Relaxed structures from a DFT study of a C vacancy near the interface of SiO2 on the polar faces of 4H-SiC (model 3)

They can include metastable forms and reference structures, such as a clean host or a free molecule. Learned potentials proposed many of the starting structures, and made any amorphous part.

A periodic cell (C90H8O62Si119), relaxed in r2SCAN:
279
Lattice="11.0972 0 0 -0.4268 11.089 0 -0.2774 0.1456 26.3739" pbc="T T T"
C 3.319 7.441 0.543
C 4.149 4.46 0.592
C 8.057 0.769 0.668
C 5.051 1.503 0.691
C 10.153 2.988 0.729
C 7.158 3.74 0.667
C 1.178 5.188 0.736
C 6.354 6.682 0.748
C 5.54 9.625 0.667
C 0.065 0.027 0.768
C 1.98 2.146 0.796
C 9.322 5.944 0.782
C 0.361 8.148 0.782
C 8.554 8.964 0.845
C 2.445 10.378 0.838
Si 3.737 2.719 1.245
Si 2.896 5.703 1.238
Si 9.794 1.242 1.279
Si 6.758 2.006 1.303
Si 0.746 3.47 1.347
Si 8.87 4.221 1.313
Si 5.876 4.956 1.295
Si 5.05 7.911 1.272
Si 2.076 8.61 1.317
Si 4.215 10.864 1.272
Si -0.081 6.431 1.353
Si 8.066 7.184 1.35
Si 10.283 9.427 1.446
Si 7.204 10.166 1.367
Si 1.644 0.483 1.666
C 2.919 5.68 3.149
C 9.743 1.262 3.202
C 6.74 2.006 3.192
C 3.734 2.721 3.175
C 0.759 3.469 3.236
C 8.87 4.224 3.209
C 5.882 4.956 3.187
C -0.076 6.438 3.235
C 8.057 7.205 3.237
C 5.061 7.908 3.168
C 2.127 8.578 3.172
C 7.196 10.151 3.239
C 4.191 10.867 3.184
C 10.248 9.412 3.349
C 1.623 0.46 3.481
Si 6.315 0.285 3.843
Si 8.445 2.503 3.834
Si 5.443 3.234 3.818
Si 2.473 3.968 3.822
Si 7.597 5.468 3.834
Si 4.607 6.192 3.811
Si 1.648 6.884 3.819
Si 6.757 8.419 3.839
Si 3.8 9.133 3.806
Si 3.345 1.006 3.907
Si 0.317 1.762 3.922
Si 10.577 4.723 3.857
Si 9.768 7.694 3.898
Si 8.908 10.647 3.886
Si 0.923 9.722 4.027
C 6.266 0.307 5.736
C 8.399 2.549 5.733
C 5.41 3.248 5.718
C 2.451 3.989 5.726
C 7.587 5.51 5.731
C 4.592 6.213 5.709
C 1.625 6.909 5.71
C 6.733 8.442 5.733
C 3.777 9.164 5.7
C 3.233 0.982 5.795
C 0.257 1.85 5.791
C 10.557 4.779 5.751
C 9.788 7.803 5.788
C 8.814 10.71 5.768
Si 2.028 8.676 6.173
Si 6.696 2.033 6.349
Si 5.863 4.989 6.34
Si 5.025 7.933 6.349
Si 9.661 1.338 6.39
Si 3.695 2.744 6.373
Si 0.738 3.551 6.387
Si 8.853 4.273 6.356
Si 2.895 5.71 6.356
Si -0.085 6.504 6.38
Si 8.039 7.252 6.37
Si 7.125 10.169 6.371
Si 4.135 10.885 6.375
Si 1.406 0.545 6.476
Si 10.16 9.625 6.472
C 6.696 2.038 8.232
C 8.853 4.275 8.238
C 5.847 5.004 8.226
C 2.864 5.745 8.245
C 8.001 7.232 8.25
C 4.991 7.955 8.236
C 1.97 8.739 8.163
C 1.56 0.598 8.345
C 9.686 1.312 8.268
C 3.708 2.789 8.251
C 0.739 3.545 8.276
C -0.103 6.506 8.27
C 10.109 9.468 8.341
C 7.129 10.164 8.258
C 4.135 10.906 8.255
Si 7.137 3.774 8.834
Si 7.98 0.807 8.869
Si 4.978 1.553 8.869
Si 2.016 2.319 8.931
Si 10.124 3.034 8.882
Si 4.135 4.512 8.877
Si 1.161 5.269 8.907
Si 9.285 6.007 8.878
Si 6.288 6.733 8.857
Si 3.266 7.481 8.852
Si 0.304 8.235 8.915
Si 8.412 8.943 8.928
Si 5.418 9.678 8.877
Si 2.42 10.43 8.886
Si 10.952 0.098 8.974
C 7.976 0.794 10.741
C 7.138 3.778 10.698
C 6.293 6.739 10.736
C 4.968 1.558 10.753
C 2.021 2.321 10.836
C 10.124 3.02 10.761
C 4.123 4.516 10.772
C 1.152 5.269 10.807
C 9.296 6.01 10.764
C 3.263 7.471 10.786
C 0.314 8.241 10.848
C 8.426 8.93 10.841
C 5.417 9.674 10.762
C 2.425 10.428 10.791
C 10.95 0.099 10.869
Si 6.695 2.046 11.287
Si 8.855 4.274 11.313
Si 5.851 5.01 11.303
Si 1.583 0.587 11.441
Si 9.636 1.324 11.444
Si 0.715 3.546 11.418
Si 7.997 7.184 11.436
Si 4.992 7.944 11.372
Si 7.126 10.162 11.391
Si 4.142 10.913 11.383
Si 3.738 2.808 11.467
Si 2.848 5.735 11.455
Si -0.108 6.509 11.457
Si 2.022 8.726 11.478
Si 10.123 9.463 11.518
C 6.69 2.026 13.098
C 8.88 4.284 13.135
C 5.834 5.015 13.119
C 1.586 0.617 13.325
C 0.685 3.548 13.297
C 4.998 7.907 13.251
C 7.112 10.138 13.265
C 4.164 10.91 13.268
C 9.586 1.331 13.368
C 3.77 2.812 13.447
C 2.844 5.708 13.422
C -0.086 6.517 13.382
C 8.002 7.138 13.363
C 2.056 8.75 13.418
C 10.131 9.486 13.483
Si 6.296 0.361 13.774
Si 0.218 1.824 13.849
Si 6.711 8.378 13.84
Si 3.34 1.053 13.917
Si 8.257 2.685 13.868
Si 5.623 3.331 13.892
Si 10.489 4.788 13.888
Si 7.511 5.295 13.884
Si 4.609 6.166 13.858
Si 2.367 3.945 14.038
Si 1.631 7.025 14.028
Si 9.69 7.71 14.019
Si 3.828 9.188 13.955
Si 8.752 10.686 14.004
Si 0.785 10.021 14.068
C 7.136 3.761 15.113
O 6.419 0.579 15.392
O 3.41 0.871 15.541
O 0.082 1.889 15.463
O 10.184 4.845 15.519
O 4.832 5.956 15.471
H 9.675 7.672 15.502
O 6.667 8.27 15.466
O 4.194 9.168 15.589
O 8.429 10.69 15.638
O 2.038 3.665 15.675
O 1.774 7.222 15.666
O 1.001 10.267 15.715
H 7.142 3.755 16.198
Si 1.01 2.671 16.526
Si 5.512 8.764 16.491
Si 7.08 11.118 16.455
Si 2.39 0.188 16.595
Si 10.498 4.902 17.102
Si 4.691 6.054 17.07
Si 1.858 6.769 17.219
O 1.701 1.469 17.343
O 6.264 9.968 17.28
O 7.892 1.213 17.465
O 0.003 3.456 17.519
O 0.563 5.911 17.483
O 3.156 5.86 17.48
O 5.17 7.55 17.503
O 5.506 4.882 17.806
O 2.72 10.542 17.805
O 9.312 5.499 18.036
O 1.842 7.861 18.412
Si 7.603 1.674 18.965
O 7.048 3.191 19.014
Si 5.735 4.115 19.21
O 10.526 7.647 19.432
Si 2.599 10.53 19.42
Si 9.641 6.269 19.454
O 4.481 3.182 19.636
O 6.531 0.691 19.695
Si 0.929 8.217 19.718
O 9.002 1.594 19.78
O 1.179 9.827 19.845
O 3.855 9.614 19.901
O 8.201 6.681 20.036
O 3.093 0.934 20.059
O 5.997 5.227 20.352
O 10.441 5.164 20.351
O 5.909 7.884 20.49
Si 3.865 2.178 20.763
Si 6.788 6.564 20.797
Si 4.797 8.934 21.026
O 1.383 7.607 21.161
Si 6.291 0.601 21.309
Si 9.073 1.669 21.388
O 5.045 1.553 21.685
O 2.919 3.029 21.751
O 9.439 3.166 21.824
Si 10.367 4.482 21.814
O 5.586 10.159 21.755
O 10.15 0.639 22.001
O 7.626 1.215 21.99
O 3.842 8.108 22.024
O 2.822 5.674 22.073
Si 2.5 7.252 22.279
O 7.108 6.415 22.382
O 0.704 4.145 22.451
Si 2.307 4.24 22.62
O 9.632 5.543 22.761
O 8.808 9.612 23.276
Si 8.259 5.998 23.429
Si 9.546 11.046 23.449
O 2.064 7.562 23.846
O -0.083 11.035 24.121
O 2.718 4.17 24.201
O 8.711 7.259 24.316
Si 8.123 8.728 24.447
O 9.066 0.801 24.475
O 7.751 4.922 24.493
O 6.515 8.62 24.538
O 5.29 4.051 24.6
O 7.212 2.421 24.653
O 4.139 6.357 24.726
O 4.016 9.074 24.664
O 5.985 11.099 24.662
Si 3.23 7.686 25.022
Si 3.945 4.779 25.095
Si 7.627 0.976 25.189
Si 6.778 3.852 25.189
Si 5.425 9.662 25.186
Si 0.851 0.377 25.585
O 1.387 1.947 25.748
O 8.613 9.407 25.823
O 1.777 10.538 25.788
H 4.774 1.643 25.966
H 9.913 3.157 26.004
H 0.836 5.316 26.011
H 6.115 6.819 26.028
H 9.066 6.109 26.067
H 0.037 8.324 26.06

A periodic cell (C90H8O62Si119, charge +1, net moment 1 μB), relaxed in r2SCAN:
279
Lattice="11.0972 0 0 -0.4268 11.089 0 -0.2774 0.1456 26.3739" pbc="T T T"
C 4.128 4.515 0.592
C 3.277 7.505 0.589
C 0.048 0.067 0.748
C 8.038 0.8 0.662
C 5.035 1.54 0.684
C 1.966 2.203 0.73
C 10.132 3.024 0.714
C 7.137 3.778 0.666
C 1.157 5.24 0.727
C 5.518 9.66 0.674
C 9.299 5.981 0.785
C 6.317 6.727 0.756
C 0.34 8.188 0.799
C 8.524 8.995 0.835
C 2.424 10.426 0.838
Si 3.724 2.772 1.21
Si 2.869 5.756 1.248
Si 9.774 1.275 1.259
Si 6.743 2.041 1.293
Si 0.729 3.516 1.308
Si 8.849 4.254 1.306
Si 5.853 4.997 1.29
Si 8.033 7.215 1.341
Si 5.016 7.958 1.293
Si 4.201 10.899 1.267
Si -0.104 6.467 1.354
Si 2.032 8.677 1.371
Si 10.251 9.466 1.416
Si 7.183 10.199 1.362
Si 1.636 0.566 1.6
C 3.732 2.784 3.144
C 9.734 1.283 3.19
C 6.73 2.03 3.188
C 0.749 3.518 3.207
C 8.854 4.243 3.205
C 5.86 4.995 3.184
C 2.883 5.747 3.165
C -0.099 6.468 3.242
C 8.02 7.227 3.228
C 5.009 7.956 3.196
C 7.179 10.171 3.241
C 4.178 10.9 3.189
C 2.038 8.687 3.286
C 10.205 9.441 3.331
C 1.633 0.589 3.394
Si 6.312 0.306 3.839
Si 8.44 2.514 3.825
Si 5.444 3.269 3.805
Si 2.461 4.015 3.808
Si 10.562 4.742 3.845
Si 7.576 5.481 3.829
Si 4.583 6.226 3.821
Si 6.724 8.44 3.843
Si 3.372 1.079 3.855
Si 0.308 1.822 3.875
Si 1.603 6.947 3.859
Si 9.727 7.693 3.879
Si 3.746 9.184 3.857
Si 0.805 9.956 3.944
Si 8.89 10.663 3.876
C 6.313 0.282 5.735
C 3.361 1.063 5.742
C 8.439 2.495 5.727
C 5.447 3.257 5.708
C 2.46 4.001 5.718
C 10.563 4.722 5.742
C 7.568 5.463 5.727
C 4.576 6.218 5.721
C 1.584 6.929 5.749
C 6.702 8.426 5.739
C 0.315 1.791 5.756
C 9.694 7.648 5.765
C 3.676 9.187 5.754
C 8.922 10.622 5.769
Si 1.647 0.622 6.339
Si 6.724 2.016 6.347
Si 5.86 4.98 6.346
Si 9.719 1.274 6.385
Si 3.752 2.79 6.361
Si 0.759 3.518 6.379
Si 8.855 4.229 6.354
Si 2.887 5.714 6.374
Si -0.115 6.433 6.394
Si 7.976 7.179 6.373
Si 4.986 7.933 6.375
Si 1.984 8.613 6.428
Si 7.167 10.132 6.378
Si 4.176 10.893 6.384
Si 10.124 9.312 6.461
C 1.594 0.514 8.236
C 6.716 2.01 8.226
C 3.728 2.764 8.239
C 8.863 4.236 8.233
C 5.853 4.977 8.231
C 9.714 1.269 8.253
C 0.754 3.501 8.262
C 2.872 5.716 8.26
C -0.101 6.459 8.279
C 8 7.19 8.252
C 4.996 7.928 8.257
C 2.008 8.671 8.295
C 10.137 9.398 8.323
C 7.153 10.13 8.258
C 4.157 10.885 8.257
Si 7.147 3.744 8.838
Si 8.002 0.774 8.866
Si 5 1.53 8.872
Si 2.035 2.272 8.897
Si 10.138 2.993 8.876
Si 4.145 4.481 8.89
Si 1.172 5.226 8.918
Si 9.286 5.964 8.889
Si 6.294 6.7 8.874
Si 3.299 7.425 8.923
Si 8.421 8.898 8.934
Si 5.437 9.65 8.888
Si 2.455 10.392 8.909
Si 10.552 11.133 8.924
Si 0.314 8.172 8.968
C 7.994 0.759 10.733
C 7.151 3.745 10.698
C 6.305 6.705 10.748
C 4.986 1.526 10.75
C 2.033 2.27 10.806
C 10.138 2.982 10.751
C 4.134 4.48 10.779
C 1.166 5.229 10.812
C 9.306 5.972 10.77
C 3.286 7.425 10.828
C 8.443 8.893 10.84
C 5.433 9.641 10.768
C 2.443 10.397 10.799
C 10.55 11.141 10.83
C 0.326 8.195 10.874
Si 6.713 2.012 11.288
Si 8.868 4.235 11.317
Si 5.863 4.975 11.314
Si 1.596 0.547 11.44
Si 9.658 1.282 11.43
Si 0.729 3.502 11.411
Si 8.011 7.146 11.448
Si 5.012 7.911 11.397
Si 7.143 10.13 11.396
Si 4.161 10.883 11.393
Si 3.75 2.768 11.466
Si 2.861 5.692 11.481
Si -0.097 6.464 11.476
Si 2.039 8.689 11.498
Si 10.139 9.427 11.524
C 6.706 1.991 13.095
C 8.895 4.246 13.136
C 5.846 4.98 13.127
C 1.597 0.582 13.319
C 0.7 3.51 13.289
C 5.017 7.876 13.267
C 7.129 10.104 13.266
C 4.179 10.878 13.272
C 9.605 1.292 13.352
C 3.78 2.775 13.441
C 2.856 5.671 13.436
C -0.071 6.479 13.391
C 8.017 7.103 13.371
C 2.072 8.718 13.427
C 10.145 9.455 13.482
Si 6.312 0.328 13.779
Si 0.23 1.789 13.847
Si 3.351 1.02 13.919
Si 8.273 2.646 13.866
Si 5.637 3.294 13.894
Si 10.503 4.75 13.895
Si 7.526 5.257 13.891
Si 4.624 6.134 13.873
Si 6.729 8.347 13.855
Si 2.378 3.908 14.044
Si 1.644 6.992 14.043
Si 9.706 7.677 14.026
Si 3.845 9.158 13.969
Si 8.767 10.656 14.007
Si 0.799 9.989 14.074
C 7.152 3.72 15.114
O 6.435 0.552 15.392
O 3.415 0.844 15.539
O 0.082 1.864 15.458
O 10.193 4.814 15.521
O 4.848 5.934 15.481
H 9.693 7.648 15.508
O 6.688 8.249 15.478
O 4.213 9.147 15.598
O 8.445 10.674 15.638
O 2.041 3.632 15.674
O 1.78 7.2 15.674
O 1.012 10.241 15.716
H 7.157 3.713 16.2
Si 1.006 2.644 16.528
Si 5.532 8.745 16.504
Si 7.097 11.101 16.462
Si 2.398 0.164 16.601
Si 10.501 4.879 17.109
Si 4.7 6.039 17.082
Si 1.861 6.751 17.232
O 1.699 1.442 17.34
O 6.285 9.95 17.287
O 7.903 1.202 17.465
O 0 3.429 17.52
O 3.164 5.848 17.487
O 0.573 5.881 17.485
O 5.184 7.533 17.513
O 5.516 4.866 17.808
O 2.733 10.531 17.813
O 9.313 5.488 18.03
O 1.837 7.846 18.419
Si 7.606 1.667 18.964
O 7.046 3.18 19.013
Si 5.734 4.103 19.216
Si 9.63 6.269 19.448
O 10.515 7.646 19.422
Si 2.591 10.532 19.428
O 4.476 3.173 19.635
O 6.537 0.679 19.694
Si 0.916 8.219 19.715
O 9.004 1.606 19.781
O 1.165 9.83 19.831
O 3.843 9.617 19.922
O 8.186 6.679 20.024
O 3.075 0.939 20.067
O 5.993 5.214 20.359
O 10.431 5.17 20.352
O 5.884 7.87 20.509
Si 3.858 2.179 20.767
Si 6.779 6.557 20.796
Si 4.786 8.935 21.044
O 1.364 7.626 21.169
Si 6.289 0.598 21.307
Si 9.06 1.693 21.387
O 5.037 1.543 21.683
O 2.933 3.049 21.763
O 9.416 3.191 21.833
Si 10.364 4.494 21.816
O 5.592 10.157 21.764
O 10.141 0.666 22.003
O 7.617 1.228 21.991
O 2.799 5.703 22.099
O 3.823 8.131 22.055
Si 2.474 7.281 22.294
O 0.699 4.138 22.447
O 7.113 6.407 22.381
Si 2.301 4.255 22.623
O 9.655 5.571 22.771
O 8.751 9.644 23.269
Si 8.271 6.011 23.426
Si 9.512 11.066 23.439
O 2.02 7.609 23.86
O -0.115 11.016 24.111
O 2.71 4.199 24.211
O 8.69 7.283 24.317
Si 8.085 8.746 24.437
O 9.05 0.839 24.473
O 7.785 4.926 24.498
O 5.288 4.149 24.6
O 6.479 8.628 24.552
O 7.153 2.443 24.658
O 3.975 9.128 24.686
O 5.972 11.115 24.661
O 4.088 6.426 24.762
Si 3.174 7.751 25.04
Si 3.924 4.84 25.094
Si 7.605 1.005 25.177
Si 6.768 3.893 25.182
Si 5.401 9.687 25.188
Si 0.833 0.395 25.552
O 1.373 1.97 25.691
O 8.585 9.433 25.814
O 1.754 10.548 25.79
H 4.768 1.664 25.959
H 9.88 3.191 25.989
H 0.825 5.386 26.001
H 6.059 6.876 26.035
H 9.049 6.145 26.07
H 0.06 8.356 26.075

A periodic cell (C90H8O62Si119, charge +1, net moment 1 μB), relaxed in r2SCAN:
279
Lattice="11.0972 0 0 -0.4268 11.089 0 -0.2774 0.1456 26.3739" pbc="T T T"
C 4.131 4.474 0.595
C 3.295 7.458 0.56
C 8.042 0.777 0.664
C 5.037 1.512 0.691
C 10.139 2.997 0.723
C 7.141 3.749 0.667
C 1.163 5.2 0.735
C 6.329 6.693 0.75
C 5.521 9.635 0.668
C 0.051 0.036 0.76
C 1.967 2.16 0.781
C 9.305 5.952 0.781
C 0.344 8.156 0.783
C 8.528 8.969 0.831
C 2.429 10.39 0.842
Si 3.725 2.734 1.234
Si 2.878 5.717 1.241
Si 9.778 1.25 1.266
Si 6.745 2.016 1.297
Si 0.732 3.481 1.335
Si 8.853 4.228 1.307
Si 5.858 4.965 1.29
Si -0.098 6.437 1.349
Si 8.043 7.189 1.338
Si 5.028 7.925 1.275
Si 2.052 8.627 1.329
Si 4.202 10.873 1.268
Si 10.255 9.433 1.413
Si 7.185 10.175 1.358
Si 1.631 0.504 1.644
C 9.733 1.267 3.197
C 6.73 2.012 3.191
C 3.724 2.738 3.168
C 0.749 3.479 3.23
C 8.858 4.227 3.207
C 5.865 4.966 3.186
C 2.897 5.701 3.159
C -0.092 6.443 3.238
C 8.031 7.207 3.229
C 5.031 7.923 3.178
C 2.085 8.611 3.213
C 7.178 10.155 3.235
C 4.178 10.877 3.189
C 10.207 9.411 3.322
C 1.615 0.491 3.463
Si 6.308 0.292 3.838
Si 8.437 2.505 3.829
Si 5.438 3.244 3.813
Si 2.462 3.982 3.818
Si 7.581 5.467 3.828
Si 4.591 6.201 3.814
Si 1.624 6.904 3.834
Si 6.736 8.424 3.835
Si 3.773 9.151 3.822
Si 3.348 1.027 3.889
Si 0.307 1.777 3.906
Si 10.565 4.724 3.852
Si 9.738 7.683 3.877
Si 0.842 9.789 3.948
Si 8.888 10.651 3.866
C 6.284 0.301 5.735
C 8.417 2.527 5.731
C 5.424 3.252 5.715
C 2.451 3.998 5.726
C 10.558 4.756 5.749
C 7.578 5.491 5.728
C 4.583 6.217 5.715
C 1.604 6.932 5.729
C 6.719 8.436 5.732
C 3.742 9.18 5.72
C 3.283 1.017 5.78
C 0.283 1.818 5.784
C 9.749 7.742 5.772
C 8.85 10.68 5.758
Si 5.861 4.987 6.344
Si 2.052 8.645 6.305
Si 9.682 1.315 6.393
Si 6.708 2.029 6.351
Si 3.721 2.773 6.375
Si 0.746 3.542 6.39
Si 8.852 4.256 6.358
Si 2.891 5.715 6.368
Si -0.099 6.474 6.39
Si 8.006 7.219 6.371
Si 5.013 7.931 6.362
Si 7.132 10.156 6.374
Si 4.158 10.894 6.385
Si 1.54 0.632 6.465
Si 10.082 9.48 6.456
C 6.706 2.03 8.23
C 8.858 4.262 8.237
C 5.851 4.996 8.228
C 8.003 7.218 8.248
C 4.995 7.947 8.245
C 1.99 8.717 8.217
C 1.581 0.576 8.323
C 9.698 1.297 8.263
C 3.718 2.784 8.25
C 0.747 3.53 8.275
C 2.868 5.737 8.253
C -0.102 6.49 8.274
C 10.134 9.446 8.315
C 7.142 10.154 8.256
C 4.147 10.901 8.259
Si 7.142 3.765 8.839
Si 7.99 0.797 8.872
Si 4.99 1.549 8.877
Si 2.029 2.314 8.935
Si 10.13 3.021 8.885
Si 4.142 4.504 8.889
Si 1.167 5.255 8.917
Si 9.286 5.991 8.886
Si 6.293 6.722 8.868
Si 3.286 7.458 8.889
Si 0.312 8.209 8.939
Si 8.417 8.927 8.929
Si 5.429 9.669 8.886
Si 2.442 10.42 8.909
Si 10.964 0.084 8.957
C 7.986 0.784 10.739
C 7.145 3.768 10.699
C 6.3 6.729 10.742
C 4.977 1.549 10.755
C 2.029 2.307 10.833
C 10.132 3.008 10.759
C 4.13 4.506 10.778
C 1.159 5.257 10.811
C 9.302 5.998 10.767
C 3.274 7.457 10.805
C 8.439 8.92 10.835
C 5.426 9.664 10.765
C 2.436 10.419 10.799
C 10.963 0.083 10.852
C 0.321 8.227 10.855
Si 6.704 2.037 11.292
Si 8.862 4.261 11.319
Si 5.859 5 11.312
Si 1.59 0.576 11.447
Si 9.646 1.311 11.443
Si 0.721 3.533 11.423
Si 8.006 7.172 11.443
Si 5.003 7.934 11.387
Si 7.136 10.153 11.395
Si 4.154 10.905 11.393
Si 3.747 2.797 11.476
Si 2.855 5.721 11.472
Si -0.102 6.495 11.469
Si 2.031 8.715 11.492
Si 10.133 9.453 11.524
C 6.699 2.015 13.099
C 8.888 4.272 13.137
C 5.841 5.005 13.125
C 1.592 0.607 13.324
C 0.692 3.538 13.297
C 5.007 7.898 13.259
C 7.122 10.127 13.264
C 4.173 10.901 13.272
C 9.596 1.318 13.362
C 3.777 2.801 13.449
C 2.85 5.697 13.429
C -0.078 6.506 13.387
C 8.01 7.129 13.365
C 2.064 8.741 13.421
C 10.139 9.477 13.481
Si 6.306 0.35 13.778
Si 6.72 8.369 13.848
Si 3.346 1.043 13.923
Si 0.224 1.814 13.852
Si 8.266 2.673 13.871
Si 5.632 3.32 13.898
Si 10.495 4.777 13.895
Si 7.519 5.284 13.889
Si 4.617 6.156 13.868
Si 2.373 3.934 14.046
Si 1.638 7.016 14.038
Si 9.699 7.701 14.024
Si 3.837 9.179 13.965
Si 8.76 10.677 14.007
Si 0.793 10.011 14.074
C 7.146 3.749 15.116
O 6.428 0.568 15.392
O 3.413 0.86 15.543
O 0.083 1.884 15.463
O 10.183 4.834 15.52
O 4.84 5.946 15.477
H 9.683 7.668 15.506
O 6.676 8.262 15.471
O 4.204 9.162 15.594
O 8.437 10.685 15.638
O 2.041 3.655 15.676
O 1.781 7.221 15.669
O 1.005 10.26 15.716
H 7.152 3.743 16.202
Si 1.009 2.664 16.531
Si 5.522 8.756 16.5
Si 7.089 11.112 16.461
Si 2.393 0.181 16.602
Si 10.496 4.896 17.107
Si 4.693 6.047 17.078
Si 1.858 6.766 17.225
O 1.701 1.462 17.343
O 6.275 9.96 17.283
O 7.895 1.212 17.464
O 0.003 3.451 17.521
O 0.562 5.908 17.474
O 3.156 5.856 17.481
O 5.176 7.542 17.507
O 5.507 4.873 17.808
O 2.722 10.537 17.811
O 9.309 5.495 18.035
O 1.838 7.857 18.417
Si 7.601 1.669 18.965
O 7.043 3.184 19.015
Si 5.731 4.108 19.216
O 10.517 7.647 19.426
Si 2.59 10.531 19.427
Si 9.63 6.272 19.453
O 4.474 3.178 19.639
O 6.531 0.682 19.694
Si 0.919 8.219 19.717
O 9 1.594 19.779
O 1.167 9.829 19.841
O 3.843 9.613 19.913
O 8.188 6.686 20.029
O 3.082 0.935 20.064
O 5.994 5.22 20.357
O 10.426 5.17 20.357
O 5.889 7.877 20.494
Si 3.859 2.176 20.767
Si 6.778 6.563 20.793
Si 4.786 8.932 21.034
O 1.37 7.612 21.164
Si 6.287 0.595 21.307
Si 9.065 1.674 21.385
O 5.042 1.547 21.684
O 2.922 3.031 21.763
O 9.423 3.171 21.826
Si 10.357 4.483 21.816
O 5.583 10.154 21.761
O 10.148 0.65 22.002
O 7.622 1.21 21.991
O 3.83 8.113 22.04
O 2.809 5.68 22.084
Si 2.485 7.258 22.282
O 0.694 4.139 22.448
O 7.105 6.419 22.38
Si 2.296 4.241 22.619
O 9.631 5.541 22.777
O 8.779 9.623 23.268
Si 8.253 6.003 23.427
Si 9.529 11.05 23.44
O 2.042 7.57 23.852
O -0.1 11.021 24.119
O 2.699 4.18 24.209
O 8.699 7.267 24.317
Si 8.101 8.733 24.434
O 9.059 0.808 24.478
O 7.737 4.937 24.501
O 6.494 8.621 24.543
O 5.272 4.065 24.607
O 7.197 2.431 24.654
O 4.118 6.375 24.746
O 3.991 9.089 24.675
O 5.971 11.106 24.664
Si 3.203 7.702 25.023
Si 3.925 4.793 25.093
Si 7.615 0.985 25.179
Si 6.763 3.864 25.183
Si 5.408 9.67 25.181
Si 0.838 0.379 25.571
O 1.378 1.948 25.737
O 8.593 9.416 25.813
O 1.761 10.536 25.793
H 4.762 1.648 25.966
H 9.897 3.166 25.998
H 0.825 5.332 26.01
H 6.082 6.834 26.028
H 9.053 6.117 26.066
H 0.041 8.322 26.059
